Simulation summary

r2SCAN meta-GGA run on (100)-oriented tetragonal In₂Ti₅Sb surface in No. 139, 8.3 Å thick film finished: near-Fermi-level density of states (DOS, window half-width ≈ 0.2 eV) = 0.956 states/eV per atom
DFT-LDA run on YCu4Al2 in I4/mmm, (101) surface, 7.9 Å film (remark: doubtful) finished: near-Fermi-level density of states (DOS, window half-width ≈ 0.2 eV) = 0.367 states/eV per atom
DFT (PBEsol) run on (110)-oriented tetragonal In₃AuTi₄ surface in No. 123, 10.4 Å thick film finished: near-Fermi-level density of states (DOS, window half-width ≈ 0.2 eV) = 1.193 states/eV per atom
r2SCAN meta-GGA run on (100)-oriented tetragonal UPS surface in No. 129, 11.1 Å thick film finished: near-Fermi-level density of states (DOS, window half-width ≈ 0.2 eV) = 0.682 states/eV per atom, degree of spin polarisation around EF = 85.01 %, maximum site-projected spin moment = 2.328 Bohr magnetons
HSE06 hybrid DFT run on tetragonal CoMo₄Ta₅ in No. 123 finished: near-Fermi-level density of states (DOS, window half-width ≈ 0.2 eV) = 0.522 states/eV per atom
DFT (PBEsol) run on (001)-oriented monoclinic Sn₆Au₃Pd surface in No. 14, 4.8 Å thick film finished: near-Fermi-level density of states (DOS, window half-width ≈ 0.2 eV) = 0.409 states/eV per atom
DFT (PBEsol) run on (101)-oriented tetragonal ScGe surface in No. 141, 7.6 Å thick film finished: near-Fermi-level density of states (DOS, window half-width ≈ 0.2 eV) = 0.691 states/eV per atom
vdW-DF3-opt1 run on (100)-oriented orthorhombic AlPt₂Sc₃ surface in No. 71, 3.5 Å thick film finished: near-Fermi-level density of states (DOS, window half-width ≈ 0.2 eV) = 1.040 states/eV per atom
r2SCAN meta-GGA run on (010)-oriented orthorhombic Ni₅Fe₄ surface in No. 71, 4.4 Å thick film finished: near-Fermi-level density of states (DOS, window half-width ≈ 0.2 eV) = 0.831 states/eV per atom, degree of spin polarisation around EF = -60.61 %, maximum site-projected spin moment = 3.158 Bohr magnetons
DFT (PBEsol) run on (101̄0)-oriented hexagonal Sn₂Ga₃NiY₃ surface in No. 189, 18.7 Å thick film finished: near-Fermi-level density of states (DOS, window half-width ≈ 0.2 eV) = 0.481 states/eV per atom
DFT-LDA run on CdI2-type HfTe₂, freestanding sheet, thickness of 2 layers finished: near-Fermi-level density of states (DOS, window half-width ≈ 0.2 eV) = 0.261 states/eV per atom
DFT (PBEsol) run on (101)-oriented tetragonal Ta₄HfSi₃ surface in No. 140, 9.0 Å thick film finished: near-Fermi-level density of states (DOS, window half-width ≈ 0.2 eV) = 0.621 states/eV per atom